First-principles data

Crystal; Symmetry; System; Method; Remark; Mean atomic volume [Å³ per atom]
Na2RbS3SbSe; Cm, monoclinic; -; r²SCAN+SOC; -; 29.0
Ca2YS3; P-3m1; -1.5% uniaxial strain along [0001]; PET-OMat-S (machine-learned potential); -; 22.2
RaPdO3; P63mc; -; r²SCAN+D3(BJ); -; 15.6
C2Ge5Sn; Cmm2, orthorhombic; at 8 GPa; HSE12s; doubtful: the cell's symmetry or starting geometry may have kept it from a lower structure; 16.6